Crystal; System; Functional; Remark; Franck-Condon photoionization energy for hole release from charge 0 [eV]
monoclinic HfO2; In incorporated on the Hf sublattice (In_Hf), net spin 1 μB at charge 0 and 0 μB at charge -1; hybrid DFT (HSE06); "the same atoms are lower as another defect; the host also self-traps holes; such energies were too low in their lab check"; 2.09